the reaction BH2Cl* → BHCl* + H* on Ru(0001)
functional: RPBE//rev-vdW-DF2
remark: not checked against measurements
reaction energy (each species adsorbed separately): 0.02 eV

reaction tmeda* + O* → CH3N(CH3)CH2CHN(CH3)CH3* + OH* on Co(0001), tmeda: tetramethylethylenediamine
functional: RPBE//rev-vdW-DF2
remark: not checked against measurements
reaction energy (each species adsorbed separately): 0.25 eV

ordered Hf₀.₅Zr₀.₅O₂ (space group P2₁), F substitutional on O, ordered alloy, Wyckoff position 2a, neighbors: 2 Zr + 1 Hf + 1 O, mean distance 2.21 Å
functional: DD-RSH-CAM
remark: the carriers may be the host's own; a charge may not be stable; this method missed its lab check
lowest stable charge: -1 e

α-phase PdCl₂(110), reaction Pd* + 2 Cl* + 2 NH3(g) → Pd vacancy + PdCl2(NH3)2(g) at a top Pd atom (originally bonded to 4 Cl), surface area of 1.55 nm² per cell
functional: RPBE//r2SCAN+rVV10
remark: not checked against measurements
overall reaction energy per atom removed: -0.50 eV

clean Si(001)-2×1 with a single Sb atom immediately beneath the site, reaction GeH4(g) → GeH3* + H* (dissociative adsorption) at the two atoms of one dimer (bare Si and bare Si), A = 2.36 nm² per surface cell
functional: r2SCAN+rVV10
length of the new Ge-Si bond in the product: 2.37 Å
length of the new H-Si bond in the product: 1.49 Å

clean (110) surface of InP, removal of one surface atom as In(g), surface area of 1.47 nm² per cell
functional: RPBE//r2SCAN+rVV10
remark: not checked against measurements; an upper bound
removal energy (at the easiest site found, with any ligands taken from the surface): 4.17 eV

InGaZnO₄ (amorphous), O atom (bonded to 1 In, 1 Ga and 1 Zn; 3.76 Å from the defect) at interstitial H (charge -1; as a hydroxyl; nearest metals Zn at 2.5 Å, Ga at 2.7 Å, Zn at 2.7 Å, In at 2.8 Å and Zn at 2.8 Å)
functional: r2SCAN
remark: such values missed their lab check; a learned potential made the glass; metals trap two of the electrons, and in HSE06 such forms are almost never as stable as charge +1; includes a lasting rearrangement of the glass
quadrupole coupling C_Q of ¹⁷O: 5.70 MHz
field-gradient asymmetry η: 0.07

ZrSi2 (space group Cmcm), r2SCAN structure, axes c < a < b
functional: PBEsol + Boltzmann transport with a constant mean free path
remark: the same calculation in r2SCAN missed its lab check; so anisotropic that a polycrystal's value can lie far from the mean
apparent carrier density from the size of the mean Hall coefficient at 295 K: 0.450 ×10²² cm⁻³
Hall mobility at 295 K per nm of mean free path: 5.93 cm²/(V s)

amorphous Al₂O₃ with 7.2 OH per 100 Å² of surface, reaction OH* + imidazole → N2C3H3* + H2O, cell footprint 1.11 nm², gas pressure set to 10 Pa
functional: transition-state theory on ωB97M-V//r2SCAN+rVV10
remark: not checked against measurements; one patch of a glass that a learned potential made; other bonds change too; the slab has a lower form
Arrhenius activation energy of desorption of the gaseous product (250 °C): 0.89 eV
log10 of the rate constant of desorption of the gaseous product in s⁻¹ (250 °C): 7.9

W₂N (ditungsten nitride) (space group I4₁/amd), randomly distributed O_N substitutional defects, c = 3.1/100 per lattice site, or 9% relative to N sites only
functional: r2SCAN on PBEsol geometries
rough share of the projected density of states at the Fermi level (on W): 94 %
rough share of the projected density of states at the Fermi level (on N): 6 %
rough share of the projected density of states at the Fermi level (on O): 1 %

isolated neutral H–Mn atom pair, zero of energy at infinitely separated atoms, lowest electronic state obtained
functional: scalar-relativistic ωB97M-V
remark: not checked against measurements
interaction energy (0.25 Å apart): 392.6 eV
interaction energy (0.3 Å apart): 261.4 eV
interaction energy (0.35 Å apart): 178.2 eV
interaction energy (0.4 Å apart): 124.1 eV
interaction energy (0.45 Å apart): 88.35 eV
interaction energy (0.5 Å apart): 64.12 eV

Nb on W's site in amorphous W2N, mean over sites
functional: PBEsol on r2SCAN geometries
remark: not checked against measurements; a learned potential made the glass; some hops end in hardly any well; sites were chosen for an easy hop of the host's atom
barrier to hop into a neighbouring W vacancy: 1.12 eV
activation energy of the vacancy hop relative to W's own (barrier difference less binding): -0.78 eV